Relaxed structures from a DFT study of Fe on Ag's site at the 1/2⟨110⟩ edge dislocation in Ag (Fm-3m)

They can include metastable forms and reference structures, such as a clean host or a free molecule. Learned potentials proposed many of the starting structures, and made any amorphous part.

The defect in the dipole's cell (Ag743Fe, net moment 2.9 μB), relaxed in PBEsol with the first 506 atoms held:
744
Lattice="44.7243 0 0 0.0742 28.0606 2.4825 0 0 9.93" pbc="T T T"
Ag 2.851 1.278 0.74
Ag 17.828 1.309 0.727
Ag 5.831 1.37 0.713
Ag 8.823 1.406 0.7
Ag 11.834 1.407 0.698
Ag 14.84 1.382 0.706
Ag 21.371 8.113 0.733
Ag 26.768 0.944 0.816
Ag 29.738 0.881 0.825
Ag 32.713 0.858 0.827
Ag 23.794 1.052 0.793
Ag 20.813 1.187 0.76
Ag 2.205 8.219 0.763
Ag 18.615 8.267 0.823
Ag 4.942 8.344 0.886
Ag 15.89 8.344 0.969
Ag 7.666 8.354 1.034
Ag 10.408 8.318 1.119
Ag 13.159 8.323 1.093
Ag 7.291 3.689 1.427
Ag 10.323 3.689 1.405
Ag 13.361 3.683 1.412
Ag 16.388 3.652 1.448
Ag 22.384 3.413 1.539
Ag 1.283 3.509 1.516
Ag 19.396 3.549 1.497
Ag 4.277 3.631 1.471
Ag 28.517 10.221 1.529
Ag 31.339 10.193 1.513
Ag 28.304 3.215 1.581
Ag 31.247 3.175 1.585
Ag 34.188 3.17 1.587
Ag 37.128 3.201 1.586
Ag 25.353 3.294 1.567
Ag 40.073 3.27 1.574
Ag 43.03 3.377 1.551
Ag 25.702 10.288 1.553
Ag 22.903 10.407 1.585
Ag 20.121 10.562 1.635
Ag 25.831 17.373 1.585
Ag 3.462 10.659 1.667
Ag 6.243 10.733 1.748
Ag 17.342 10.686 1.708
Ag 23.053 17.515 1.652
Ag 20.268 17.665 1.696
Ag 14.646 17.824 1.748
Ag 17.464 17.769 1.726
Ag 9.02 10.729 1.817
Ag 11.79 10.718 1.832
Ag 14.562 10.723 1.789
Ag 8.997 17.844 1.758
Ag 11.822 17.844 1.761
Ag 8.808 5.973 2.09
Ag 11.844 5.965 2.076
Ag 14.892 5.957 2.115
Ag 17.975 5.896 2.209
Ag 5.738 5.956 2.161
Ag 41.464 5.625 2.344
Ag 23.972 5.651 2.331
Ag 44.409 5.737 2.311
Ag 21.005 5.773 2.288
Ag 2.676 5.865 2.253
Ag 27.299 19.698 2.344
Ag 29.819 5.511 2.363
Ag 32.726 5.492 2.366
Ag 35.631 5.503 2.367
Ag 38.542 5.545 2.361
Ag 26.904 5.562 2.354
Ag 27.154 12.611 2.386
Ag 29.958 12.569 2.353
Ag 24.356 12.707 2.422
Ag 7.437 27.154 2.445
Ag 10.408 27.176 2.444
Ag 13.383 27.163 2.445
Ag 21.567 12.853 2.458
Ag 18.78 12.996 2.5
Ag 4.818 13.067 2.527
Ag 24.57 19.807 2.48
Ag 25.29 26.754 2.535
Ag 22.306 26.885 2.501
Ag 19.326 27.015 2.471
Ag 4.472 27.089 2.455
Ag 16.354 27.112 2.452
Ag 7.614 13.105 2.576
Ag 10.404 13.104 2.605
Ag 13.193 13.098 2.594
Ag 15.985 13.076 2.55
Ag 21.801 19.961 2.551
Ag 18.983 20.08 2.573
Ag 7.549 20.188 2.581
Ag 10.413 20.203 2.584
Ag 13.275 20.193 2.583
Ag 16.134 20.155 2.579
Ag 28.276 26.666 2.561
Ag 1.36 1.215 3.238
Ag 4.34 1.331 3.207
Ag 19.32 1.252 3.226
Ag 7.325 1.394 3.187
Ag 10.328 1.41 3.181
Ag 13.339 1.399 3.183
Ag 16.335 1.353 3.197
Ag 31.307 7.837 3.17
Ag 34.17 7.833 3.171
Ag 25.595 7.933 3.179
Ag 28.447 7.867 3.174
Ag 37.033 7.854 3.174
Ag 39.893 7.911 3.177
Ag 22.768 8.042 3.195
Ag 42.737 8.008 3.181
Ag 0.821 8.142 3.21
Ag 28.582 14.949 3.192
Ag 25.787 15.014 3.243
Ag 28.253 0.907 3.305
Ag 31.225 0.865 3.309
Ag 25.282 0.993 3.289
Ag 22.304 1.118 3.26
Ag 19.987 8.192 3.252
Ag 3.578 8.291 3.299
Ag 22.998 15.146 3.287
Ag 20.211 15.298 3.324
Ag 17.251 8.322 3.375
Ag 6.304 8.363 3.445
Ag 17.415 15.407 3.36
Ag 6.198 15.457 3.383
Ag 9.004 15.478 3.409
Ag 11.808 15.476 3.415
Ag 14.612 15.46 3.395
Ag 20.63 22.358 3.43
Ag 6.052 22.502 3.391
Ag 8.961 22.537 3.387
Ag 11.866 22.54 3.388
Ag 14.774 22.515 3.392
Ag 17.692 22.455 3.404
Ag 14.527 8.338 3.522
Ag 23.609 22.231 3.481
Ag 9.034 8.334 3.572
Ag 11.785 8.315 3.603
Ag 26.657 22.117 3.568
Ag 5.781 3.67 3.93
Ag 8.806 3.692 3.894
Ag 11.843 3.686 3.887
Ag 14.876 3.675 3.91
Ag 23.871 3.349 4.037
Ag 41.549 3.32 4.047
Ag 44.516 3.442 4.017
Ag 20.892 3.481 4.002
Ag 2.778 3.575 3.977
Ag 17.894 3.609 3.955
Ag 27.108 10.249 4.022
Ag 29.928 10.204 4.002
Ag 32.752 10.188 3.993
Ag 24.3 10.341 4.05
Ag 27.222 17.332 4.026
Ag 26.83 3.249 4.058
Ag 29.776 3.19 4.066
Ag 32.718 3.168 4.068
Ag 35.658 3.181 4.069
Ag 38.599 3.23 4.064
Ag 21.511 10.482 4.09
Ag 2.073 10.59 4.115
Ag 24.442 17.438 4.104
Ag 18.733 10.634 4.151
Ag 4.852 10.708 4.189
Ag 15.952 10.715 4.233
Ag 21.663 17.594 4.159
Ag 18.868 17.723 4.195
Ag 7.584 17.835 4.234
Ag 10.41 17.846 4.244
Ag 13.234 17.837 4.239
Ag 16.056 17.802 4.22
Ag 22.225 24.591 4.223
Ag 19.252 24.716 4.192
Ag 7.472 24.844 4.168
Ag 16.298 24.805 4.175
Ag 10.412 24.866 4.168
Ag 13.353 24.854 4.169
Ag 7.633 10.738 4.27
Ag 10.406 10.721 4.314
Ag 13.175 10.72 4.3
Ag 28.23 24.369 4.316
Ag 25.218 24.456 4.268
Ag 16.433 5.937 4.64
Ag 7.278 5.972 4.6
Ag 10.327 5.968 4.559
Ag 13.363 5.963 4.571
Ag 19.499 5.839 4.736
Ag 4.199 5.92 4.693
Ag 28.363 5.532 4.842
Ag 31.273 5.498 4.847
Ag 34.178 5.494 4.849
Ag 37.086 5.52 4.848
Ag 25.441 5.602 4.827
Ag 40.001 5.581 4.837
Ag 22.495 5.708 4.795
Ag 42.932 5.678 4.812
Ag 1.173 5.801 4.769
Ag 28.556 12.584 4.85
Ag 25.754 12.651 4.886
Ag 22.96 12.776 4.922
Ag 25.937 19.738 4.901
Ag 5.954 27.127 4.931
Ag 14.869 27.143 4.93
Ag 17.839 27.069 4.942
Ag 8.922 27.17 4.926
Ag 11.896 27.174 4.927
Ag 20.174 12.93 4.96
Ag 17.383 13.045 5.007
Ag 6.216 13.094 5.035
Ag 23.192 19.886 5.006
Ag 20.397 20.026 5.048
Ag 26.782 26.703 5.033
Ag 23.798 26.817 5.001
Ag 20.815 26.952 4.968
Ag 9.01 13.107 5.078
Ag 11.798 13.101 5.087
Ag 14.588 13.092 5.058
Ag 17.561 20.123 5.059
Ag 8.981 20.199 5.065
Ag 11.844 20.201 5.067
Ag 14.705 20.178 5.064
Ag 29.774 26.643 5.051
Ag 20.813 1.187 5.725
Ag 2.851 1.278 5.705
Ag 17.828 1.309 5.692
Ag 5.831 1.37 5.678
Ag 8.823 1.406 5.665
Ag 11.834 1.407 5.663
Ag 14.84 1.382 5.671
Ag 29.877 7.848 5.654
Ag 32.739 7.832 5.652
Ag 35.602 7.84 5.655
Ag 27.019 7.895 5.659
Ag 38.464 7.878 5.658
Ag 24.177 7.982 5.667
Ag 41.318 7.954 5.66
Ag 21.371 8.113 5.698
Ag 44.147 8.07 5.673
Ag 2.206 8.219 5.728
Ag 27.184 14.973 5.7
Ag 24.391 15.073 5.749
Ag 26.768 0.944 5.781
Ag 29.738 0.881 5.79
Ag 32.713 0.858 5.792
Ag 23.794 1.052 5.758
Ag 18.615 8.267 5.788
Ag 21.605 15.224 5.789
Ag 18.814 15.36 5.824
Ag 4.942 8.344 5.851
Ag 15.89 8.344 5.934
Ag 16.013 15.44 5.86
Ag 7.601 15.472 5.88
Ag 10.407 15.479 5.898
Ag 13.21 15.471 5.89
Ag 22.113 22.297 5.934
Ag 19.157 22.411 5.897
Ag 7.507 22.523 5.871
Ag 10.414 22.542 5.87
Ag 13.32 22.531 5.872
Ag 16.231 22.489 5.879
Ag 7.666 8.354 5.999
Ag 25.123 22.168 6.002
Ag 10.408 8.318 6.084
Ag 13.159 8.323 6.058
Ag 28.201 22.086 6.099
Ag 4.277 3.631 6.436
Ag 7.291 3.689 6.392
Ag 10.324 3.689 6.37
Ag 13.361 3.683 6.378
Ag 16.388 3.652 6.413
Ag 28.304 3.215 6.546
Ag 25.353 3.294 6.532
Ag 40.073 3.27 6.54
Ag 22.384 3.413 6.504
Ag 43.03 3.377 6.516
Ag 1.283 3.509 6.481
Ag 19.396 3.549 6.462
Ag 28.517 10.221 6.494
Ag 31.34 10.193 6.478
Ag 25.702 10.289 6.518
Ag 25.831 17.373 6.55
Ag 31.247 3.175 6.55
Ag 34.188 3.17 6.552
Ag 37.128 3.201 6.55
Ag 22.903 10.407 6.55
Ag 20.121 10.562 6.6
Ag 3.462 10.659 6.632
Ag 23.053 17.515 6.617
Ag 8.942 24.859 6.65
Ag 6.243 10.733 6.713
Ag 17.343 10.687 6.673
Ag 20.268 17.665 6.661
Ag 8.997 17.844 6.723
Ag 11.822 17.844 6.725
Ag 14.646 17.824 6.713
Ag 17.464 17.769 6.691
Ag 23.719 24.522 6.727
Ag 20.736 24.657 6.689
Ag 6.001 24.819 6.653
Ag 14.825 24.834 6.654
Ag 17.773 24.765 6.664
Ag 11.883 24.864 6.651
Ag 9.02 10.73 6.781
Ag 11.79 10.718 6.797
Ag 14.563 10.723 6.754
Ag 26.722 24.403 6.775
Ag 11.843 5.965 7.041
Ag 5.738 5.956 7.126
Ag 8.807 5.973 7.055
Ag 14.893 5.957 7.08
Ag 2.676 5.865 7.218
Ag 17.974 5.896 7.174
Ag 29.819 5.511 7.328
Ag 32.726 5.492 7.331
Ag 35.631 5.503 7.332
Ag 38.542 5.546 7.326
Ag 26.904 5.562 7.319
Ag 41.464 5.625 7.309
Ag 23.972 5.651 7.296
Ag 44.409 5.737 7.276
Ag 21.005 5.773 7.252
Ag 29.958 12.569 7.318
Ag 27.299 19.698 7.309
Ag 27.154 12.611 7.351
Ag 24.356 12.707 7.386
Ag 21.567 12.853 7.423
Ag 24.57 19.807 7.445
Ag 19.326 27.015 7.436
Ag 4.472 27.089 7.42
Ag 16.354 27.112 7.416
Ag 7.437 27.154 7.41
Ag 10.408 27.176 7.409
Ag 13.383 27.163 7.411
Ag 18.78 12.996 7.465
Ag 4.818 13.067 7.492
Ag 7.614 13.105 7.541
Ag 15.985 13.076 7.515
Ag 21.801 19.961 7.516
Ag 18.983 20.08 7.538
Ag 7.549 20.188 7.546
Ag 10.413 20.203 7.549
Ag 13.275 20.193 7.548
Ag 16.134 20.155 7.544
Ag 28.276 26.666 7.526
Ag 25.29 26.754 7.5
Ag 22.306 26.885 7.466
Ag 10.404 13.104 7.57
Ag 13.192 13.098 7.559
Ag 10.327 1.41 8.146
Ag 13.339 1.398 8.148
Ag 31.307 7.837 8.135
Ag 34.17 7.833 8.136
Ag 25.595 7.933 8.144
Ag 28.447 7.867 8.139
Ag 37.033 7.854 8.139
Ag 39.893 7.911 8.141
Ag 42.737 8.008 8.146
Ag 22.304 1.118 8.225
Ag 1.36 1.215 8.203
Ag 4.34 1.331 8.172
Ag 19.32 1.252 8.191
Ag 7.325 1.394 8.152
Ag 16.335 1.353 8.162
Ag 22.768 8.043 8.16
Ag 0.821 8.142 8.175
Ag 19.987 8.192 8.217
Ag 28.582 14.949 8.157
Ag 25.787 15.014 8.208
Ag 28.253 0.907 8.27
Ag 31.225 0.865 8.274
Ag 25.282 0.993 8.254
Ag 3.578 8.291 8.264
Ag 17.251 8.322 8.34
Ag 22.998 15.146 8.252
Ag 20.211 15.298 8.289
Ag 17.414 15.407 8.325
Ag 6.198 15.457 8.348
Ag 6.304 8.363 8.41
Ag 9.004 15.478 8.374
Ag 11.808 15.476 8.38
Ag 14.612 15.46 8.36
Ag 23.609 22.231 8.445
Ag 20.63 22.358 8.395
Ag 6.052 22.502 8.356
Ag 8.961 22.537 8.352
Ag 11.866 22.54 8.353
Ag 14.774 22.515 8.357
Ag 17.692 22.455 8.369
Ag 9.034 8.333 8.537
Ag 14.527 8.338 8.487
Ag 26.657 22.117 8.533
Ag 11.785 8.315 8.568
Ag 2.778 3.575 8.942
Ag 17.894 3.609 8.92
Ag 5.782 3.67 8.895
Ag 8.805 3.692 8.86
Ag 11.843 3.686 8.852
Ag 14.877 3.675 8.874
Ag 26.83 3.249 9.023
Ag 29.776 3.19 9.031
Ag 32.718 3.168 9.033
Ag 35.658 3.181 9.034
Ag 38.599 3.23 9.029
Ag 23.871 3.349 9.002
Ag 41.55 3.319 9.012
Ag 44.516 3.442 8.982
Ag 20.893 3.481 8.967
Ag 27.108 10.249 8.987
Ag 29.928 10.204 8.967
Ag 32.752 10.188 8.958
Ag 24.3 10.341 9.015
Ag 27.222 17.332 8.99
Ag 21.51 10.483 9.055
Ag 2.073 10.59 9.08
Ag 18.732 10.634 9.116
Ag 24.442 17.438 9.068
Ag 21.663 17.594 9.123
Ag 7.472 24.844 9.133
Ag 16.298 24.805 9.14
Ag 10.413 24.866 9.133
Ag 13.353 24.854 9.134
Ag 4.852 10.708 9.154
Ag 7.633 10.737 9.235
Ag 15.952 10.715 9.198
Ag 18.868 17.723 9.159
Ag 7.584 17.835 9.198
Ag 10.41 17.847 9.208
Ag 13.234 17.837 9.203
Ag 16.056 17.802 9.184
Ag 25.218 24.456 9.233
Ag 22.225 24.591 9.188
Ag 19.252 24.716 9.157
Ag 10.405 10.721 9.279
Ag 13.175 10.721 9.265
Ag 28.231 24.369 9.281
Ag 10.328 5.968 9.524
Ag 13.363 5.963 9.535
Ag 16.434 5.937 9.606
Ag 7.278 5.973 9.566
Ag 1.173 5.801 9.734
Ag 19.5 5.839 9.701
Ag 4.199 5.92 9.658
Ag 28.363 5.532 9.807
Ag 31.273 5.498 9.812
Ag 34.178 5.494 9.814
Ag 37.086 5.52 9.813
Ag 25.441 5.602 9.792
Ag 40.001 5.581 9.802
Ag 22.495 5.708 9.76
Ag 42.932 5.678 9.777
Ag 28.556 12.584 9.816
Ag 25.754 12.651 9.851
Ag 22.961 12.776 9.887
Ag 20.174 12.93 9.925
Ag 25.937 19.739 9.865
Ag 20.815 26.952 9.932
Ag 5.954 27.127 9.895
Ag 14.869 27.143 9.894
Ag 17.839 27.069 9.906
Ag 8.921 27.17 9.89
Ag 11.896 27.174 9.892
Ag 17.383 13.045 9.972
Ag 6.216 13.094 10
Ag 9.01 13.106 10.043
Ag 14.588 13.092 10.023
Ag 23.192 19.886 9.97
Ag 20.397 20.026 10.012
Ag 17.561 20.123 10.023
Ag 8.981 20.199 10.029
Ag 11.844 20.201 10.031
Ag 14.705 20.178 10.028
Ag 29.774 26.643 10.015
Ag 26.782 26.703 9.997
Ag 23.798 26.817 9.965
Ag 11.798 13.101 10.052
Ag 29.877 7.848 10.619
Ag 32.739 7.832 10.617
Ag 35.602 7.84 10.62
Ag 27.019 7.895 10.624
Ag 38.464 7.878 10.623
Ag 24.177 7.982 10.632
Ag 41.318 7.954 10.625
Ag 44.147 8.07 10.638
Ag 27.184 14.973 10.664
Ag 24.391 15.073 10.713
Ag 21.605 15.224 10.753
Ag 16.014 15.439 10.824
Ag 18.814 15.36 10.788
Ag 7.601 15.472 10.844
Ag 7.507 22.523 10.835
Ag 10.414 22.542 10.834
Ag 13.32 22.531 10.836
Ag 16.231 22.489 10.843
Ag 10.406 15.479 10.862
Ag 13.21 15.471 10.854
Ag 22.113 22.297 10.898
Ag 19.158 22.411 10.861
Ag 25.123 22.168 10.966
Ag 28.2 22.085 11.064
Ag 6.002 24.819 11.617
Ag 14.825 24.834 11.618
Ag 17.773 24.765 11.628
Ag 8.943 24.859 11.614
Ag 11.883 24.864 11.615
Ag 26.722 24.403 11.739
Ag 23.719 24.522 11.691
Ag 20.736 24.657 11.653
Ag 35.688 0.869 0.828
Ag 38.653 0.921 0.822
Ag 41.618 1.018 0.801
Ag 44.593 1.147 0.771
Ag 34.165 10.189 1.511
Ag 36.991 10.209 1.522
Ag 39.812 10.265 1.541
Ag 42.619 10.369 1.565
Ag 0.684 10.512 1.604
Ag 39.715 17.374 1.556
Ag 42.495 17.474 1.652
Ag 0.549 17.631 1.699
Ag 3.351 17.749 1.725
Ag 6.171 17.818 1.743
Ag 32.784 19.72 2.144
Ag 30.031 19.702 2.203
Ag 35.538 19.699 2.188
Ag 32.762 12.557 2.337
Ag 35.566 12.56 2.347
Ag 38.274 19.691 2.289
Ag 38.372 12.594 2.375
Ag 41.173 12.677 2.407
Ag 43.965 12.807 2.442
Ag 2.026 12.96 2.482
Ag 40.968 19.758 2.469
Ag 40.269 26.718 2.543
Ag 43.243 26.842 2.506
Ag 1.5 26.978 2.477
Ag 43.734 19.923 2.556
Ag 1.83 20.052 2.577
Ag 4.684 20.14 2.578
Ag 31.277 26.631 2.572
Ag 34.291 26.626 2.572
Ag 37.293 26.644 2.566
Ag 34.163 14.931 3.149
Ag 31.375 14.935 3.153
Ag 36.955 14.936 3.182
Ag 39.75 14.993 3.229
Ag 34.202 0.86 3.31
Ag 37.171 0.889 3.31
Ag 40.134 0.964 3.298
Ag 43.105 1.082 3.27
Ag 42.541 15.105 3.279
Ag 0.6 15.261 3.319
Ag 3.394 15.387 3.352
Ag 0.19 22.322 3.431
Ag 3.131 22.429 3.403
Ag 41.926 22.185 3.478
Ag 38.885 22.087 3.578
Ag 29.737 22.072 3.653
Ag 32.778 22.068 3.678
Ag 35.815 22.063 3.658
Ag 32.774 17.317 3.918
Ag 35.545 17.303 3.943
Ag 35.578 10.194 3.998
Ag 38.403 10.23 4.013
Ag 41.218 10.31 4.034
Ag 30.002 17.311 3.95
Ag 38.326 17.318 4.005
Ag 44.016 10.435 4.065
Ag 41.102 17.403 4.096
Ag 43.877 17.559 4.164
Ag 1.946 17.697 4.197
Ag 4.759 17.789 4.218
Ag 43.319 24.549 4.222
Ag 1.571 24.682 4.195
Ag 4.527 24.783 4.175
Ag 31.262 24.349 4.347
Ag 34.298 24.345 4.348
Ag 37.33 24.347 4.323
Ag 40.335 24.42 4.278
Ag 31.403 19.715 4.643
Ag 34.16 19.712 4.636
Ag 36.897 19.676 4.726
Ag 31.361 12.561 4.825
Ag 34.164 12.557 4.821
Ag 36.97 12.57 4.842
Ag 28.664 19.689 4.751
Ag 39.774 12.624 4.873
Ag 42.57 12.735 4.907
Ag 0.632 12.888 4.944
Ag 39.611 19.708 4.897
Ag 2.986 27.039 4.947
Ag 3.42 13.022 4.986
Ag 42.344 19.85 5.022
Ag 38.781 26.677 5.04
Ag 41.758 26.782 5.009
Ag 44.734 26.913 4.973
Ag 0.414 19.994 5.057
Ag 3.256 20.101 5.061
Ag 6.116 20.168 5.062
Ag 32.784 26.626 5.056
Ag 35.793 26.63 5.053
Ag 32.77 14.933 5.629
Ag 35.559 14.928 5.646
Ag 44.594 1.149 5.737
Ag 29.98 14.939 5.652
Ag 38.354 14.953 5.686
Ag 41.147 15.039 5.738
Ag 35.688 0.868 5.793
Ag 38.652 0.92 5.788
Ag 41.616 1.017 5.767
Ag 43.931 15.187 5.785
Ag 1.995 15.331 5.818
Ag 4.795 15.429 5.85
Ag 43.435 22.262 5.932
Ag 1.665 22.381 5.898
Ag 4.593 22.47 5.877
Ag 40.43 22.129 6.008
Ag 37.356 22.054 6.111
Ag 31.262 22.069 6.155
Ag 34.292 22.063 6.155
Ag 31.39 17.316 6.41
Ag 34.161 17.311 6.407
Ag 34.165 10.189 6.476
Ag 36.992 10.208 6.488
Ag 39.812 10.264 6.506
Ag 42.619 10.368 6.531
Ag 28.614 17.314 6.468
Ag 36.935 17.296 6.453
Ag 39.714 17.341 6.536
Ag 0.684 10.514 6.569
Ag 42.484 17.486 6.62
Ag 0.544 17.634 6.666
Ag 3.349 17.75 6.691
Ag 6.17 17.818 6.709
Ag 41.834 24.488 6.733
Ag 0.088 24.621 6.691
Ag 3.052 24.738 6.666
Ag 32.781 24.347 6.834
Ag 35.818 24.338 6.818
Ag 29.745 24.354 6.817
Ag 38.836 24.362 6.786
Ag 32.783 19.72 7.109
Ag 30.031 19.702 7.17
Ag 35.533 19.693 7.159
Ag 32.763 12.559 7.303
Ag 35.567 12.561 7.313
Ag 38.372 12.595 7.34
Ag 38.255 19.656 7.311
Ag 41.173 12.678 7.373
Ag 43.964 12.811 7.408
Ag 2.025 12.962 7.447
Ag 1.501 26.98 7.442
Ag 40.945 19.782 7.491
Ag 43.725 19.93 7.531
Ag 1.827 20.053 7.543
Ag 4.683 20.14 7.545
Ag 31.277 26.63 7.537
Ag 34.291 26.624 7.538
Ag 37.29 26.642 7.53
Ag 40.267 26.717 7.509
Ag 43.248 26.849 7.475
Ag 31.377 14.936 8.118
Ag 34.167 14.935 8.116
Ag 36.959 14.943 8.149
Ag 43.102 1.078 8.234
Ag 39.75 14.996 8.199
Ag 42.537 15.116 8.246
Ag 34.203 0.858 8.274
Ag 37.172 0.888 8.275
Ag 40.134 0.962 8.262
Ag 0.599 15.263 8.284
Ag 3.393 15.388 8.316
Ag 41.947 22.202 8.446
Ag 0.193 22.326 8.397
Ag 3.132 22.43 8.369
Ag 38.913 22.023 8.558
Ag 29.739 22.072 8.618
Ag 32.78 22.067 8.645
Ag 35.814 22.057 8.619
Ag 30.005 17.312 8.915
Ag 32.781 17.32 8.884
Ag 35.558 17.314 8.908
Ag 35.579 10.196 8.964
Ag 38.403 10.232 8.979
Ag 41.217 10.312 8.999
Ag 44.015 10.438 9.03
Ag 38.339 17.341 8.989
Ag 41.09 17.435 9.07
Ag 43.871 17.563 9.127
Ag 4.528 24.783 9.141
Ag 1.942 17.698 9.162
Ag 4.757 17.79 9.182
Ag 40.327 24.402 9.24
Ag 43.326 24.555 9.195
Ag 1.574 24.684 9.16
Ag 31.262 24.349 9.311
Ag 34.303 24.343 9.312
Ag 37.339 24.335 9.277
Ag 31.407 19.716 9.608
Ag 34.171 19.714 9.604
Ag 28.664 19.689 9.716
Ag 36.943 19.692 9.708
Ag 31.36 12.561 9.789
Ag 34.164 12.557 9.786
Ag 36.97 12.575 9.807
Ag 39.773 12.63 9.839
Ag 42.569 12.741 9.872
Ag 0.633 12.886 9.908
Fe 39.601 19.683 9.863
Ag 44.738 26.915 9.941
Ag 2.988 27.039 9.912
Ag 3.421 13.022 9.95
Ag 42.291 19.855 9.979
Ag 0.403 19.994 10.019
Ag 3.253 20.101 10.026
Ag 6.116 20.168 10.026
Ag 32.786 26.625 10.02
Ag 35.797 26.626 10.017
Ag 38.78 26.671 10.003
Ag 41.752 26.772 9.973
Ag 29.98 14.939 10.616
Ag 32.769 14.933 10.594
Ag 35.558 14.932 10.609
Ag 38.354 14.962 10.654
Ag 41.145 15.049 10.704
Ag 43.934 15.183 10.746
Ag 1.997 15.329 10.783
Ag 4.796 15.429 10.814
Ag 4.592 22.47 10.843
Ag 43.428 22.253 10.901
Ag 1.662 22.379 10.862
Ag 40.398 22.065 10.951
Ag 31.261 22.07 11.12
Ag 34.293 22.067 11.121
Ag 37.348 22.076 11.067
Ag 28.613 17.313 11.432
Ag 31.389 17.316 11.375
Ag 34.161 17.314 11.37
Ag 36.932 17.302 11.424
Ag 3.051 24.737 11.631
Ag 38.844 24.366 11.745
Ag 41.818 24.466 11.691
Ag 0.085 24.617 11.656
Ag 32.779 24.348 11.798
Ag 35.818 24.344 11.785
Ag 29.744 24.354 11.782
